First-principles data

| Formula | Symmetry | System | Functional | Remark | (V − V0)/V0 [%] |
|---|---|---|---|---|---|
| CuPt | P4/mmm, tetragonal | at 4.5 GPa | PBE | - | -2.223 |
| InGaNAs | R3m, rhombohedral | at 4 GPa | PBE | - | -4.392 |
| KLiTe2 | P63/mmc, hexagonal | at 0.5 GPa | PBE | - | -2.996 |
| Sr2TiMnO6 | P4/mmm, tetragonal | at 8 GPa | PBEsol | not the ground state | -3.870 |
| TaNb4N5 | R-3m, rhombohedral | at 16 GPa | PBEsol | - | -4.223 |
| GaAlCO | P3m1, trigonal | at 20 GPa | PBEsol | - | -10.60 |
| BaCuTiO4 | I4mm, tetragonal | at 2 GPa | PBEsol | - | -1.305 |
| Pb2Si3CGe4 | R3m, rhombohedral | at 3 GPa | PBEsol | - | -4.298 |
| Cs2NaAuCl6 | I4/mmm, tetragonal | at 1.5 GPa | PBE | - | -9.565 |
| AsSbSTe2 | R3m, rhombohedral | at 4 GPa | PBE+D3(BJ) | - | -7.144 |
| La2ScFeO6 | R-3, rhombohedral | at 10 GPa | r²SCAN | doubtful: the run may have ended in a false, metastable or unconverged electronic or spin state | -9.455 |
| tetragonal NbRu | - | at 20 GPa | PBEsol | - | -6.577 |
| In2Ga3P5 | R3m | at 6 GPa | PBEsol | - | -6.601 |
| IrCo3GeSi3 | R3, rhombohedral | at 2.5 GPa | PBEsol | - | -1.022 |
| MnTe | P63/mmc, hexagonal | at 2 GPa | PBEsol | - | -4.795 |
| BaAl2ZrO6 | P4/mmm, tetragonal | at 5 GPa | PBEsol | - | -2.330 |
| scheelite-type NaO4I | - | at 3 GPa | PBE | - | -8.657 |
| NbRuN2 | P-6 | at 4.5 GPa | PBEsol | - | -1.410 |
| CoNi7Si4 | P-3m1, trigonal | at 20 GPa | PBE | - | -7.782 |
| HfZrSi2O8 | I-4m2, tetragonal | at 12 GPa | PBEsol | - | -4.691 |
| Cd3SnS2Te2 | P4/mmm, tetragonal | at 1 GPa | r²SCAN | - | -1.702 |
| TaNbVN3 | P3m1, trigonal | at 4 GPa | PBEsol | - | -1.124 |
| K2TiMoO6 | P4/mmm, tetragonal | at 20 GPa | r²SCAN | - | -8.765 |
| In2GaAlO6 | P-6m2 | at 2 GPa | LDA | - | -0.941 |
| Mn2AlAs3 | P-6m2 | at 9 GPa | PBEsol | - | -13.05 |
| Hf4ZrS2Se8 | P-3m1, trigonal | at 6 GPa | PBE+D3(BJ) | - | -11.10 |
| NaEuZn2 | P4/mmm, tetragonal | at 1.5 GPa | PBE | - | -5.828 |
| NiCuAl6 | P-6m2, hexagonal | at 12 GPa | LDA | - | -9.049 |
| Sc2ZnSi | P4/mmm, tetragonal | at 1.5 GPa | PBEsol | - | -1.629 |
| hexagonal delafossite YCuO2 | - | at 12 GPa | PBE | - | -8.481 |
| CaCd2P2 | P-3m1, trigonal | at 3 GPa | PBEsol | - | -4.243 |
| Si3C2Sn | P3m1, trigonal | at 6 GPa | rev-vdW-DF2 | - | -8.647 |